Computed values

third transition state (TS3) in the mechanism by which H2SO4 breaks the W–O bond of WO2(OH)-OWO2OH (a cluster representing WO3) in water, 3 further explicit waters, etchant at 1 mol/L, its parts already together, a path on which the metal first binds the new group; at this point: W-O breaks / ωB97M-V/SMD//B3LYP-D4 / intrinsic atomic orbital charge on the central W 2.09 e / intrinsic atomic orbital charge on the leaving O -0.72 e